Simulation summary

## ZnAuO2 (#166)
r2SCAN results
quadrupole coupling size (Au): 436 MHz
highest NQR line (Au): 218 MHz

## TaMoPt2 (#123)
r2SCAN results
quadrupole coupling size (Mo): 0.754 MHz
highest NQR line (Mo): 0.226 MHz
field gradient Vzz (Pt): -11.2 ×10²¹ V/m²
field gradient's asymmetry (Pt): 0.39

## Gd2YMg3Pd2Au (#38)
r2SCAN results
quadrupole coupling size (Au): 93.0 MHz
highest NQR line (Au): 46.8 MHz

## NiAuO2 (#166)
r2SCAN+U results
quadrupole coupling size (Au): 361 MHz
highest NQR line (Au): 181 MHz

## TaMoIrPt (#47)
r2SCAN results
quadrupole coupling size (Mo): 1.88 MHz
highest NQR line (Mo): 0.553 MHz
field gradient Vzz (Ir): -8.54 ×10²¹ V/m²
field gradient's asymmetry (Ir): 0.19
quadrupole coupling size (Ir): 168 MHz
highest NQR line (Ir): 84.8 MHz

## CaIrInSn (Cmc21)
r2SCAN results
quadrupole coupling size (Ir): 144 MHz
highest NQR line (Ir): 79.0 MHz

## Sc2MgHf (#166)
r2SCAN results
quadrupole coupling size (Mg): 8.74 MHz
highest NQR line (Mg): 2.62 MHz

## HfOsP (P-62m)
r2SCAN results
quadrupole coupling size (Os): 45.0 MHz
highest NQR line (Os): 23.5 MHz

## Ba2AuZn4Ge3 (#115)
r2SCAN results
quadrupole coupling size (Au): 371 MHz
highest NQR line (Au): 186 MHz

## BiIrCl6 (#5)
r2SCAN+rVV10 results
quadrupole coupling size (Ir): 41.3 MHz
highest NQR line (Ir): 22.7 MHz

## La2Ni4AuGe3 (P-4m2)
r2SCAN results
quadrupole coupling size (Au): 204 MHz
highest NQR line (Au): 102 MHz

## La5CoIrAu2 (#36)
r2SCAN results
quadrupole coupling size (Ir): 176 MHz
highest NQR line (Ir): 95.9 MHz